crystal	symmetry	theory	bulk elastic modulus [GPa]	experimental value
L21 SnNi2Mg	-	PET-OMat-S (machine-learned potential)	113	-
TaNb	No. 65	PET-MAD-S 1.6 (machine-learned potential)	117	-
CdSn2SeTe2	No. 156	PBE	42	-
marcasite RuP2	-	r2SCAN	201	-
NbW2TiO8	No. 47	PBE	249	-
ZnMgO2	No. 166	r2SCAN	179	-
diamond (C)	-	GFN1-xTB (tight binding)	530	bulk modulus 444.8 GPa (diamond, single crystal, natural isotopic composition, 1.1% 13C, Brillouin scattering)
hcp Ti	-	MEAM (force field)	111	bulk modulus 105.1 GPa (isothermal)